First-principles data

## BaAl$_2$S$_2$Se$_2$ (space group Cccm), $\mathrm{As_{S}}$, 1/8 substitution
PBEsol+D3 results
M$_{tot}$ per cell: 1 μ_B
largest on-site spin moment: 0.623 μ_B

## IrSi (space group P2$_1$/c), (100) slab, t$_{film}$ = 16.8 Å
PBEsol results
surface energy: 1.86 J m⁻²